First-principles data

Formula; Symmetry; Method; Permittivity at 633 nm (ε1); Permittivity at 633 nm (ε2)
L21 SnCuRh2; -; r2SCAN; -2.5; 20
Y2Ir4GaSn3; P-4m2; r2SCAN; 0.60; 16